Calculated properties

With PBEsol on HSE06 geometries, we obtain for Pd on the In site (Pd_{In}) in cubic indium oxide (charge 0, spin 1/2, on the In site with 6 O at a mean 2.18 Å, about Ci symmetry, nucleus: In with 6 O at 2.14 to 2.24 Å, 3.35 Å from the atom with the most spin, mean of 2 alike, the lower in axial coupling's size of 2 such) a quadrupole coupling eQVzz/h of ¹¹⁵In of 142 MHz and a net spin on the atom (in its Voronoi cell) of 0.000 electrons.